Within r2SCAN, RuO(PO4) [No. 15] is found to have an isochoric specific heat at 298 K of 0.538 J/(g K).